Relaxed structures from a DFT study of interstitial H near the interface of SiO2 on the polar faces of Al0.25Ga0.75N

They can include metastable forms and reference structures, such as a clean host or a free molecule. Learned potentials proposed many of the starting structures, and made any amorphous part.

A periodic cell (Al20Ga59H7N75O73Si33, charge -1), relaxed in r2SCAN:
267
Lattice="11.4786 0 0 -0.4415 11.4701 0 0.8757 -0.6175 24.9292" pbc="T T T"
N 8.502 7.193 0.491
N 2.253 8.843 0.458
N 4.638 11.026 0.579
N 9.382 4.173 0.713
N 3.247 5.679 0.742
N 0.144 6.458 0.738
N 6.219 4.897 0.768
N 1.891 0.422 0.886
N 7.227 1.904 0.866
N 1.019 3.402 0.871
N 5.254 7.846 0.863
N 10.761 9.59 0.866
N 7.866 10.388 0.857
N 10.399 1.174 0.964
N 4.134 2.687 0.972
Ga 10.272 7.739 1.24
Ga 7.125 8.554 1.201
Ga 6.813 0.069 1.317
Ga 3.775 0.827 1.303
Ga 8.005 5.442 1.252
Ga 1.914 7.029 1.278
Ga 4.051 9.283 1.253
Al 1.049 10.073 1.304
Ga 9.009 2.403 1.419
Ga 2.773 3.959 1.438
Ga 11.139 4.712 1.352
Al 4.951 6.128 1.424
Al 0.612 1.669 1.486
Ga 5.915 3.166 1.504
Al 9.52 10.895 1.466
N 10.271 7.734 3.23
N 7.151 8.501 3.232
N 1.1 9.99 3.224
N 6.777 0.091 3.293
N 3.732 0.856 3.293
N 0.636 1.65 3.35
N 11.165 4.695 3.305
N 8.025 5.46 3.255
N 4.99 6.19 3.33
N 1.968 7.017 3.281
N 4.085 9.242 3.267
N 9.458 10.812 3.34
N 8.973 2.413 3.368
N 5.912 3.202 3.423
N 2.801 3.993 3.381
Al 5.42 7.987 3.836
Ga 1.96 0.332 3.886
Ga 10.328 1.137 3.943
Ga 4.123 2.653 3.946
Ga 9.381 4.224 3.928
Al 6.316 4.973 3.933
Al 3.251 5.745 3.93
Ga 0.156 6.492 3.877
Ga 8.494 7.246 3.872
Al 2.375 8.763 3.904
Ga 10.781 9.508 3.875
Ga 7.66 10.27 3.893
Ga 4.581 11.024 3.919
Ga 7.209 1.866 3.966
Ga 1.027 3.444 3.961
N 1.942 0.342 5.838
N 6.328 4.97 5.834
N 3.224 5.756 5.836
N 8.52 7.251 5.846
N 5.415 8.027 5.776
N 2.399 8.739 5.835
N 10.776 9.516 5.829
N 10.321 1.119 5.882
N 7.193 1.838 5.911
N 4.116 2.65 5.895
N 0.993 3.447 5.896
N 9.44 4.219 5.883
N 0.182 6.454 5.864
N 7.624 10.312 5.873
N 4.603 11.012 5.897
Al 1.921 6.984 6.432
Al 4.145 9.255 6.445
Ga 9.428 10.783 6.445
Al 6.769 0.086 6.482
Ga 3.705 0.841 6.481
Ga 0.619 1.624 6.477
Ga 8.98 2.403 6.457
Ga 5.9 3.185 6.49
Ga 2.782 3.957 6.462
Al 11.181 4.701 6.458
Ga 8.081 5.471 6.515
Ga 5.011 6.251 6.494
Ga 10.297 7.745 6.456
Ga 7.173 8.51 6.485
Ga 1.056 10.035 6.463
N 11.185 4.667 8.347
N 1.929 6.959 8.339
N 6.766 0.105 8.386
N 3.677 0.884 8.443
N 0.654 1.576 8.426
N 8.98 2.384 8.382
N 2.814 3.915 8.401
N 10.277 7.77 8.413
N 4.183 9.229 8.369
N 1.069 10.095 8.434
N 9.441 10.767 8.391
N 5.869 3.224 8.452
N 8.039 5.445 8.476
N 5.064 6.245 8.503
N 7.136 8.48 8.465
Al 4.121 2.673 8.944
Ga 0.116 6.463 8.945
Ga 2.385 8.76 8.914
Ga 10.312 1.102 8.973
Ga 7.212 1.906 9.024
Ga 1.035 3.39 9.038
Ga 9.418 4.164 9.019
Ga 3.279 5.682 9.03
Ga 7.661 10.278 9.001
Ga 4.566 11.04 9.024
Al 1.962 0.37 9.051
Al 6.324 4.949 9.131
Ga 8.516 7.24 9.105
Al 5.426 8.005 9.149
Ga 10.779 9.536 9.071
N 4.09 2.724 10.783
N 10.306 1.115 10.882
N 9.439 4.096 10.932
N 0.156 6.485 10.873
N 2.366 8.684 10.854
N 7.697 10.284 10.924
N 1.997 0.387 11.006
N 7.261 1.909 10.98
N 0.998 3.303 10.987
N 3.207 5.717 11.022
N 4.539 11.017 11.017
N 6.321 4.926 11.098
N 8.54 7.238 11.052
N 10.83 9.572 11.078
Al 1.88 6.95 11.176
N 5.347 8.071 11.15
Ga 6.798 0.107 11.525
Ga 3.813 0.995 11.51
Ga 11.204 4.666 11.517
Ga 9.437 10.826 11.528
Al 0.555 1.535 11.565
Al 9.026 2.363 11.561
Ga 5.826 3.075 11.573
Ga 1.181 10.047 11.561
Ga 2.752 3.888 11.656
Ga 8.167 5.4 11.659
Ga 10.335 7.735 11.746
Ga 7.222 8.534 11.689
Al 3.95 9.331 11.657
Ga 4.978 6.206 11.8
O 5.078 1.942 13.021
O 2.705 9.739 13.105
O 11.716 0.946 13.183
H 2.801 3.782 13.175
O 6.948 -0.075 13.298
O 9.311 2.119 13.255
O 11.401 5.111 13.263
H 10.542 7.847 13.26
O 8.704 5.226 13.374
O 7.525 8.902 13.462
O 4.989 5.997 13.628
O 9.089 11.023 13.752
Si 10.298 1.066 13.963
Si 7.504 10.397 14.049
Si 10.094 5.21 14.185
Si 5.209 2.235 14.631
O 3.272 7.662 14.598
Si 3.018 9.249 14.669
O 6.393 3.371 14.755
O 4.413 9.995 14.928
Si 4.14 6.328 14.958
O 3.729 2.685 15.108
O 10.165 3.981 15.23
O 10.104 6.53 15.159
O 3.001 5.201 15.261
O 10.631 1.438 15.5
O 5.599 0.985 15.565
O 6.924 10.461 15.572
O 1.161 3.212 15.701
Si 2.703 3.708 15.82
O 1.884 9.52 15.786
O 7.757 5.557 15.866
Si 5.375 10.887 15.874
Si 11.072 2.93 16.022
Si 7.13 4.042 16.048
O 5.045 6.569 16.324
Si 8.948 6.642 16.267
O 8.632 8.24 16.488
O 10.917 9.642 16.602
O 8.138 2.977 16.734
O 5.926 4.247 17.116
Si 0.962 9.368 17.129
Si 9.472 9.371 17.315
O 3.035 3.698 17.38
O 4.879 10.545 17.364
O 10.621 3.029 17.586
Si 5.592 5.741 17.648
O 8.618 10.724 17.61
O 9.468 6.142 17.716
O 1.054 7.902 17.861
Si 9.061 2.933 18.081
O 1.451 10.514 18.188
O 6.924 6.26 18.46
Si 3.146 4.559 18.724
O 4.398 5.594 18.713
O 9.886 8.872 18.798
O 8.87 1.552 18.879
O 1.833 5.492 18.86
Si 8.432 5.761 18.907
Si 4.929 10.979 18.928
Si 8.479 -0.008 18.96
O 4.514 0.876 19.132
O 8.572 4.144 19.057
O 6.908 -0.128 19.169
Si 1.377 7.006 19.208
Si 1.684 -0.4 19.717
O 3.386 3.407 19.816
O 4.424 9.698 19.801
O 2.605 7.754 19.938
O 2.122 1.139 19.954
Si 3.598 1.83 20.097
Si 9.986 9.798 20.139
O 11.169 10.889 20.076
O 8.908 6.504 20.248
O 11.587 6.768 20.201
O 8.664 10.706 20.252
Si 3.229 9.042 20.696
O 2.088 10.189 20.767
Si 10.226 7.063 21.026
O 10.196 8.669 21.244
O 4.339 1.883 21.523
O 5.82 -0.232 22.065
O 3.542 8.572 22.212
O 10.115 6.35 22.499
Si 5.281 1.165 22.612
O 5.987 8.6 22.93
O 5.325 4.169 23.248
O 11.508 4.264 23.341
O 2.78 4.841 23.309
O 1.442 7.371 23.299
O 10.202 1.94 23.4
O 6.476 1.953 23.375
O 8.773 4.105 23.399
O 7.468 6.345 23.434
Ga 6.065 10.295 23.445
O 1.602 0.944 23.526
O 9.178 8.363 23.473
O 7.799 10.823 23.527
O 4.796 6.636 23.642
Si 2.646 8.39 23.564
O 10.403 10.453 23.609
Ga 7.005 3.753 23.743
Ga 1.184 5.604 23.708
Si 9.037 6.782 23.662
O 2.028 9.906 23.656
O 4.174 0.651 23.759
Si 10.201 3.481 23.825
Ga 11.331 0.666 23.912
Si 4.238 5.143 23.861
Si 6.269 7.393 23.95
Si 8.965 9.855 24.004
Si 2.745 -0.028 24.055
H 7.396 8.4 24.545
H 8.066 1.281 24.768
H 1.922 2.761 24.775
H 11.572 9.063 24.773
H 5.096 2.13 24.888

A periodic cell (Al20Ga59H7N75O73Si33, charge -1), relaxed in r2SCAN:
267
Lattice="11.4786 0 0 -0.4415 11.4701 0 0.8757 -0.6175 24.9292" pbc="T T T"
N 8.591 7.179 0.399
N 2.274 8.833 0.44
N 5.353 8.008 0.605
N 4.615 11.062 0.573
N 9.379 4.169 0.701
N 6.236 4.792 0.683
N 3.366 5.729 0.733
N 0.193 6.432 0.727
N 1.872 0.401 0.867
N 7.233 1.857 0.884
N 1.042 3.393 0.865
N 10.758 9.567 0.857
N 7.781 10.258 0.853
N 10.368 1.125 0.955
N 4.119 2.674 0.954
Ga 10.309 7.705 1.204
Ga 4.072 9.306 1.194
Ga 6.801 0.033 1.345
Ga 3.739 0.835 1.304
Ga 11.14 4.691 1.344
Ga 7.964 5.467 1.272
Ga 1.962 7.01 1.269
Ga 7.184 8.376 1.339
Al 1.046 10.055 1.292
Ga 9.006 2.401 1.416
Ga 2.811 3.994 1.423
Al 5.177 6.214 1.389
Al 9.468 10.835 1.445
Al 0.595 1.652 1.464
Ga 5.91 3.128 1.489
H 6.787 6.722 1.887
N 10.271 7.712 3.207
N 4.107 9.219 3.221
N 1.104 9.975 3.211
N 6.775 0.086 3.308
N 3.729 0.845 3.287
N 0.635 1.637 3.331
N 11.18 4.678 3.297
N 8.068 5.407 3.303
N 4.988 6.207 3.327
N 1.974 7.006 3.267
N 7.167 8.524 3.325
N 9.45 10.792 3.323
N 8.982 2.392 3.367
N 5.912 3.2 3.412
N 2.813 3.99 3.367
Ga 1.955 0.32 3.876
Ga 10.332 1.115 3.929
Ga 4.128 2.649 3.937
Ga 1.042 3.43 3.943
Ga 9.408 4.192 3.944
Al 6.326 4.973 3.928
Al 3.264 5.741 3.913
Ga 0.162 6.477 3.863
Ga 8.504 7.212 3.891
Al 5.431 7.98 3.876
Al 2.389 8.751 3.881
Ga 10.778 9.487 3.857
Ga 7.665 10.282 3.932
Ga 4.579 11.009 3.911
Ga 7.211 1.869 3.963
N 1.944 0.334 5.829
N 6.329 4.965 5.834
N 3.23 5.749 5.828
N 5.415 8.025 5.798
N 2.409 8.734 5.818
N 10.779 9.506 5.817
N 10.328 1.106 5.873
N 7.196 1.835 5.91
N 4.12 2.643 5.889
N 1.002 3.438 5.884
N 9.456 4.201 5.9
N 0.189 6.446 5.855
N 8.529 7.241 5.862
N 7.631 10.316 5.901
N 4.604 11.004 5.891
Al 1.928 6.978 6.421
Ga 1.06 10.025 6.449
Al 6.77 0.086 6.487
Ga 3.706 0.835 6.473
Ga 0.623 1.619 6.469
Ga 8.987 2.389 6.458
Ga 5.903 3.181 6.486
Ga 2.787 3.952 6.453
Al 11.193 4.691 6.456
Ga 8.088 5.456 6.513
Ga 5.013 6.242 6.497
Ga 10.307 7.736 6.455
Ga 7.182 8.505 6.491
Al 4.145 9.252 6.453
Ga 9.44 10.776 6.451
N 11.194 4.664 8.347
N 1.934 6.958 8.331
N 6.765 0.105 8.39
N 3.678 0.882 8.438
N 0.657 1.574 8.421
N 8.984 2.378 8.385
N 2.818 3.913 8.396
N 10.285 7.767 8.412
N 4.184 9.23 8.374
N 1.074 10.091 8.425
N 9.448 10.764 8.396
N 5.872 3.222 8.45
N 8.043 5.439 8.478
N 5.067 6.243 8.505
N 7.14 8.478 8.47
Al 4.124 2.671 8.94
Ga 0.124 6.46 8.941
Ga 2.387 8.757 8.914
Al 1.963 0.366 9.044
Ga 10.318 1.1 8.973
Ga 7.214 1.906 9.024
Ga 1.041 3.386 9.036
Ga 9.424 4.161 9.015
Ga 3.282 5.68 9.026
Ga 7.665 10.278 8.998
Ga 4.567 11.04 9.025
Al 6.327 4.947 9.13
Ga 8.521 7.237 9.101
Al 5.43 8.004 9.147
Ga 10.787 9.531 9.07
N 4.092 2.723 10.78
N 10.309 1.117 10.883
N 9.442 4.099 10.932
N 0.16 6.485 10.87
N 2.369 8.684 10.855
N 7.7 10.287 10.924
N 1.996 0.386 11
N 7.263 1.912 10.981
N 1.001 3.304 10.987
N 3.21 5.717 11.021
N 4.54 11.02 11.021
N 6.322 4.928 11.099
N 8.544 7.24 11.05
N 5.351 8.076 11.149
N 10.836 9.573 11.077
Al 1.883 6.949 11.176
Ga 6.801 0.11 11.523
Ga 3.808 0.996 11.501
Ga 11.207 4.668 11.516
Ga 9.442 10.827 11.521
Al 0.558 1.536 11.565
Al 9.028 2.366 11.559
Ga 5.827 3.078 11.575
Ga 1.185 10.047 11.569
Ga 2.756 3.888 11.654
Ga 8.169 5.403 11.656
Ga 10.339 7.736 11.741
Ga 7.226 8.537 11.688
Al 3.952 9.333 11.652
Ga 4.981 6.211 11.794
O 5.077 1.97 13.032
O 2.682 9.759 13.101
O 11.722 0.955 13.187
H 2.806 3.781 13.174
O 6.955 -0.063 13.296
O 9.315 2.129 13.255
O 11.398 5.127 13.26
H 10.548 7.853 13.255
O 8.7 5.245 13.375
O 7.531 8.912 13.46
O 4.988 6.033 13.625
O 9.095 11.033 13.761
Si 10.302 1.077 13.964
Si 7.511 10.408 14.046
Si 10.091 5.232 14.182
Si 5.211 2.269 14.638
O 3.266 7.697 14.601
Si 3.009 9.283 14.667
O 6.389 3.411 14.757
O 4.405 10.038 14.901
Si 4.135 6.361 14.951
O 3.737 2.716 15.14
O 10.16 4.006 15.228
O 2.995 5.232 15.243
O 10.102 6.555 15.157
O 10.631 1.46 15.501
O 5.615 1.016 15.564
O 6.923 10.471 15.567
O 1.159 3.236 15.689
Si 2.695 3.747 15.82
O 1.892 9.559 15.802
O 7.75 5.601 15.869
Si 5.377 10.913 15.854
Si 11.07 2.955 16.015
Si 7.124 4.085 16.048
O 5.036 6.604 16.319
Si 8.949 6.677 16.266
O 8.642 8.276 16.498
O 10.925 9.668 16.622
O 8.134 3.023 16.732
O 5.918 4.286 17.119
Si 0.971 9.401 17.145
Si 9.477 9.406 17.33
O 4.874 10.562 17.341
O 2.992 3.775 17.386
O 10.621 3.065 17.58
Si 5.583 5.781 17.645
O 8.621 10.761 17.611
O 9.466 6.18 17.718
O 1.077 7.936 17.877
Si 9.062 2.979 18.074
O 1.443 10.541 18.216
O 6.916 6.3 18.458
Si 3.137 4.613 18.74
O 4.388 5.647 18.712
O 9.883 8.922 18.825
Si 5.364 -0.456 18.896
Si 8.47 0.042 18.948
O 8.865 1.599 18.869
O 1.83 5.544 18.938
Si 8.424 5.8 18.903
O 6.897 -0.076 19.144
O 4.491 0.903 19.09
O 8.57 4.185 19.055
Si 1.378 7.068 19.246
Si 1.684 -0.358 19.739
O 3.403 3.443 19.808
O 4.432 9.734 19.779
O 2.102 1.191 19.931
O 2.593 7.823 19.992
Si 3.588 1.859 20.066
O 11.179 10.907 20.133
O 8.888 6.547 20.247
O 11.562 6.875 20.214
Si 9.963 9.853 20.165
O 8.653 10.779 20.252
Si 3.253 9.112 20.716
O 2.127 10.274 20.796
Si 10.189 7.134 21.026
O 10.1 8.732 21.294
O 4.333 1.872 21.489
O 5.777 -0.282 22.061
O 3.615 8.66 22.232
O 10.099 6.445 22.503
Si 5.238 1.129 22.584
O 6.154 8.629 23.033
O 5.363 4.173 23.203
O 1.548 7.29 23.231
O 6.438 1.897 23.349
O 8.78 4.075 23.326
O 11.481 4.277 23.302
O 10.206 1.914 23.401
O 2.777 4.679 23.385
O 7.411 6.264 23.402
O 1.539 0.871 23.504
O 4.678 6.6 23.484
O 8.746 8.339 23.489
Ga 6.024 10.345 23.503
O 8.204 -0.58 23.588
Si 8.98 6.757 23.646
Si 2.68 8.368 23.553
O 10.336 10.347 23.639
O 4.118 0.628 23.718
Ga 7.026 3.672 23.712
Ga 1.211 5.55 23.708
O 1.982 9.853 23.659
Si 10.198 3.466 23.813
Si 6.141 7.257 23.785
Ga 11.274 0.589 23.91
Si 4.241 5.068 23.858
Si 2.704 -0.07 24.036
Si 8.866 9.832 24.019
H 8.078 1.22 24.788
H 1.946 2.767 24.769
H 11.573 9.053 24.766
H 5.095 2.107 24.87

A periodic cell (Al20Ga59H7N75O73Si33, charge -1), relaxed in r2SCAN:
267
Lattice="11.4786 0 0 -0.4415 11.4701 0 0.8757 -0.6175 24.9292" pbc="T T T"
N 2.303 8.848 0.443
N 8.541 7.174 0.615
N 4.62 11.076 0.55
N 5.435 7.943 0.702
N 7.231 1.932 0.834
N 9.484 4.161 0.826
N 3.314 5.746 0.815
N 0.198 6.452 0.755
N 7.766 10.327 0.827
N 1.824 0.395 0.869
N 10.339 1.144 0.94
N 4.154 2.707 0.881
N 1.065 3.39 0.88
N 6.304 4.996 0.93
N 10.752 9.562 0.866
Ga 3.724 0.865 1.217
Ga 4.114 9.315 1.186
Ga 6.791 0.101 1.299
Ga 1.944 7.05 1.3
Ga 10.306 7.711 1.266
Ga 7.255 8.506 1.283
Al 1.046 10.055 1.298
Ga 9.007 2.404 1.446
Ga 5.912 3.192 1.439
Ga 2.823 3.972 1.434
Ga 11.226 4.711 1.417
Ga 8.128 5.442 1.354
Al 9.466 10.857 1.412
Al 0.568 1.66 1.456
Al 5.014 6.248 1.459
N 3.727 0.875 3.239
N 4.118 9.243 3.22
N 1.112 9.99 3.217
N 6.781 0.112 3.276
N 0.625 1.656 3.327
N 8.063 5.458 3.332
N 5.02 6.246 3.344
N 1.989 7.032 3.298
N 10.299 7.732 3.257
N 7.172 8.499 3.272
N 9.45 10.804 3.304
N 8.979 2.416 3.388
N 5.92 3.227 3.382
N 2.828 4.004 3.378
N 11.205 4.706 3.355
Ga 1.963 0.345 3.857
Ga 10.328 1.126 3.933
Ga 4.143 2.659 3.925
Al 6.334 4.986 3.942
Al 3.274 5.76 3.928
Ga 0.186 6.505 3.911
Ga 8.528 7.249 3.916
Al 5.443 8.02 3.882
Al 2.401 8.778 3.893
Ga 10.789 9.518 3.868
Ga 7.662 10.29 3.898
Ga 4.577 11.046 3.881
Ga 7.205 1.89 3.958
Ga 1.058 3.436 3.965
Ga 9.418 4.218 3.961
N 1.953 0.356 5.817
N 6.336 4.982 5.841
N 3.244 5.768 5.835
N 5.428 8.048 5.8
N 2.42 8.756 5.828
N 10.787 9.531 5.825
N 10.332 1.123 5.876
N 7.199 1.854 5.905
N 4.132 2.66 5.881
N 1.014 3.452 5.901
N 9.461 4.224 5.91
N 0.202 6.468 5.888
N 8.537 7.266 5.878
N 7.633 10.329 5.874
N 4.61 11.027 5.871
Al 1.943 6.999 6.436
Ga 9.439 10.794 6.448
Al 6.774 0.103 6.475
Ga 3.713 0.854 6.469
Ga 0.631 1.631 6.474
Ga 8.991 2.407 6.459
Ga 5.908 3.197 6.493
Ga 2.801 3.966 6.459
Al 11.203 4.708 6.469
Ga 8.095 5.478 6.525
Ga 5.024 6.264 6.506
Ga 10.318 7.762 6.471
Ga 7.19 8.528 6.501
Al 4.156 9.279 6.451
Ga 1.069 10.051 6.452
N 1.946 6.974 8.342
N 6.773 0.121 8.38
N 3.685 0.899 8.434
N 0.665 1.588 8.425
N 8.989 2.395 8.385
N 2.828 3.929 8.401
N 11.201 4.679 8.357
N 10.293 7.786 8.423
N 4.194 9.25 8.371
N 1.081 10.111 8.426
N 9.452 10.78 8.393
N 5.878 3.239 8.453
N 8.05 5.457 8.485
N 5.076 6.261 8.51
N 7.148 8.496 8.474
Al 4.131 2.686 8.945
Ga 0.132 6.477 8.949
Ga 2.396 8.777 8.914
Al 1.972 0.382 9.049
Ga 10.324 1.115 8.974
Ga 7.221 1.921 9.025
Ga 1.049 3.402 9.042
Ga 9.431 4.176 9.024
Ga 3.292 5.695 9.036
Ga 7.671 10.297 9.001
Ga 4.574 11.059 9.025
Al 6.334 4.964 9.138
Ga 8.53 7.254 9.108
Ga 10.794 9.552 9.077
Al 5.436 8.023 9.152
N 4.099 2.738 10.783
N 2.376 8.7 10.85
N 10.315 1.131 10.882
N 9.448 4.113 10.939
N 0.168 6.501 10.877
N 7.707 10.303 10.923
N 2.005 0.4 11.004
N 7.268 1.927 10.979
N 1.007 3.32 10.993
N 3.218 5.732 11.028
N 4.546 11.035 11.021
N 6.328 4.942 11.104
N 8.551 7.254 11.053
N 10.843 9.589 11.082
Al 1.892 6.966 11.177
N 5.356 8.09 11.15
Ga 6.807 0.124 11.521
Ga 3.816 1.012 11.51
Ga 11.213 4.685 11.527
Ga 9.448 10.842 11.531
Al 0.564 1.55 11.565
Al 9.034 2.379 11.56
Ga 5.832 3.092 11.581
Ga 1.193 10.061 11.578
Ga 2.763 3.902 11.66
Ga 8.174 5.418 11.664
Ga 10.346 7.752 11.75
Ga 7.232 8.55 11.683
Al 3.956 9.346 11.652
Ga 4.989 6.226 11.807
O 5.077 1.982 13.035
O 2.666 9.755 13.096
O 11.726 0.961 13.183
H 2.816 3.79 13.179
O 6.961 -0.051 13.292
O 9.318 2.135 13.254
O 11.395 5.152 13.269
H 10.547 7.869 13.265
O 8.699 5.265 13.383
O 7.537 8.92 13.453
O 5.005 6.046 13.636
O 9.101 11.039 13.747
Si 10.307 1.084 13.961
Si 7.515 10.415 14.037
Si 10.088 5.246 14.195
Si 5.211 2.281 14.644
O 3.291 7.709 14.616
Si 3 9.289 14.666
O 6.383 3.426 14.765
O 4.384 10.074 14.876
Si 4.152 6.367 14.967
O 3.737 2.722 15.151
O 10.16 4.003 15.22
O 3.002 5.24 15.234
O 10.096 6.555 15.185
O 10.637 1.459 15.497
O 5.626 1.028 15.563
O 6.921 10.472 15.552
O 1.159 3.243 15.67
Si 2.692 3.759 15.817
O 1.863 9.547 15.784
Si 5.377 10.921 15.834
O 7.751 5.592 15.89
Si 11.074 2.957 16.009
Si 7.122 4.08 16.066
O 5.043 6.588 16.343
Si 8.94 6.673 16.294
O 8.605 8.268 16.503
O 10.891 9.637 16.619
O 8.139 3.011 16.726
O 5.921 4.273 17.143
Si 0.94 9.358 17.125
Si 9.443 9.394 17.337
O 4.884 10.546 17.313
O 2.966 3.8 17.386
O 10.631 3.063 17.573
O 8.587 10.751 17.607
Si 5.588 5.767 17.677
O 9.458 6.202 17.752
O 1.062 7.887 17.836
Si 9.07 2.974 18.067
O 1.409 10.478 18.212
O 6.917 6.284 18.495
O 4.381 5.634 18.734
Si 3.12 4.612 18.755
O 9.839 8.913 18.833
Si 5.344 -0.467 18.865
Si 8.443 0.048 18.938
O 8.873 1.591 18.854
Si 8.431 5.79 18.945
O 4.436 0.875 19.034
O 8.594 4.177 19.045
O 1.819 5.543 18.986
O 6.865 -0.046 19.141
Si 1.366 7.079 19.243
Si 1.649 -0.397 19.72
O 4.424 9.706 19.724
O 2.009 1.176 19.809
O 3.382 3.412 19.797
Si 3.499 1.812 19.994
O 2.576 7.861 19.963
O 11.553 6.958 20.214
Si 9.91 9.835 20.177
O 8.623 10.793 20.246
O 11.164 10.843 20.161
O 8.91 6.5 20.304
Si 3.262 9.126 20.71
O 2.156 10.315 20.789
Si 10.196 7.141 21.077
O 9.983 8.734 21.327
O 4.135 1.714 21.46
O 5.052 10.919 22.034
Ga 6.638 3.406 22.131
O 3.598 8.604 22.218
Si 5.045 0.911 22.512
O 10.245 6.464 22.542
O 6.307 1.652 23.122
O 6.145 8.59 23.166
O 1.568 7.262 23.253
O 11.716 4.121 23.391
O 2.854 4.65 23.407
O 7.41 6.219 23.398
O 1.41 0.845 23.512
O 10.054 2.064 23.492
O 4.757 6.502 23.53
Si 2.679 8.363 23.547
Ga 6.017 10.343 23.458
O 7.778 10.761 23.454
O 5.449 3.964 23.628
O 10.308 10.357 23.63
O 3.989 0.58 23.741
Ga 1.298 5.532 23.728
Si 9.038 6.41 23.702
O 8.849 8.139 23.684
O 1.921 9.815 23.651
O 9.132 4.653 23.751
Si 6.203 7.187 23.835
Ga 11.119 0.643 23.884
Si 4.306 4.989 23.941
Si 2.573 -0.103 24.038
Si 10.323 3.59 23.952
Si 8.869 9.706 23.958
H 8.097 1.341 24.736
H 5.136 2.217 24.794
H 1.944 2.801 24.783
H 7.115 4.371 24.835
H 11.575 9.015 24.772
